formula & system & functional & result \\
\hline
C11b TaNi$_{2}$(110) slab & thickness t = 9.0 Å & PBE & mean distance to the nearest neighbour 2.513 Å; distance between the film's outermost nuclei 6.687 Å; shortest distance between two atoms 2.492 Å \\
BaSn$_{5}$ & thin (11$\bar{2}$0)-oriented layer, thickness of about 8 Å, with substitution of the outermost Sn by Ge & PBEsol & mean distance to the nearest neighbour 2.903 Å; height between the outermost atoms 5.008 Å; distance from a replaced site to the nearest atom of the rest of the film 2.902 Å \\